{"formula": "hexagonal wurtzite AlN with a cation-site Be fraction of 2.08% and an anion-site O fraction of 2.08%", "case": "stress-free, one quasi-random Al47BeN47O cell, single domain", "xc": "HSE06 hybrid DFT", "remark": "the same calculation in r2SCAN+rVV10 missed its lab check", "piezoelectric coefficient d33 [pm/V]": 5.3, "piezoelectric coefficient d31 [pm/V]": -2.1, "piezoelectric coefficient d15 [pm/V]": -2.5, "thin-film piezoelectric coefficient d33,f along c, substrate-clamped [pm/V]": 4.07}
{"formula": "Be + Re system (two neutral atoms in free space)", "case": "lowest electronic state found, relative to the separate atoms", "xc": "scalar-relativistic ωB97M-V", "remark": "not checked against measurements; lacks spin-orbit coupling, which matters here", "E_int at R = 1.3 Å [eV]": 9.691, "E_int at R = 1.4 Å [eV]": 6.244, "E_int at R = 1.5 Å [eV]": 3.926, "E_int at R = 1.6 Å [eV]": 2.382, "E_int at R = 1.8 Å [eV]": 0.859, "E_int at R = 2 Å [eV]": 0.303}